First-principles data

1. interstitial hydrogen close to the interface of SiO2 with the (1-100) face of 4H-SiC, site in a-SiO2 at 0.9 Å from interface no. 1, coordinated by 1 O in the +1 state and by 1 O in the -1 state: r2SCAN meta-GGA (remark: one site in one model; the H stays a proton, with its electrons on the stack's own atoms; the same calculation in HSE06 missed its lab check) trap energy ET − EV for the +1/-1 transition, with EV of 4H-SiC 1.18 eV